Calculated properties

optB88-vdW run on FeTeSe (P2/m, monoclinic) (remark: doubtful: it includes the strain energy of another functional's geometry) finished: E_form = -0.24 eV per atom